First-principles data

Compound, Space group, System, Functional, Remark, Energy per atom referenced to the I-4 atomic arrangement [meV/atom]
orthorhombic Ag2GaBSe4, "Aem2, orthorhombic", -, r²SCAN, doubtful: it includes the strain energy of another functional's geometry, 35.79
SiGeS4, P1, -, GGA-PBEsol, -, 2.508
orthorhombic CuAgAl2Te4, "Aem2, orthorhombic", -, sX-LDA, doubtful: it includes the strain energy of another functional's geometry, 44.55
orthorhombic BeZnSnGeP4, "Aem2, orthorhombic", -, HSE06, -, 32.58
orthorhombic ordered AgCl0.5I0.25Br0.25, "Aem2, orthorhombic", -, GGA-PBEsol, -, 0.942
orthorhombic AgLiIn2Te4, "Fmm2, orthorhombic", -, AM05, doubtful: it includes the strain energy of another functional's geometry, 8.275
Li2InBS4, Aem2, -, SCAN+rVV10, doubtful: it includes the strain energy of another functional's geometry, 34.96
monoclinic AgCuZnSnSe4, "C2, monoclinic", ordered C2 structure, vdW-DF3-opt1, doubtful: it includes the strain energy of another functional's geometry, -2.330